Calculated properties

| Compound | Space group | System | Theory | Calculated band gap [eV] |
|---|---|---|---|---|
| tetragonal ordered Mo0.5W0.5N | P4/mmm | at 2.5 GPa | GGA-PBE | 0.0 |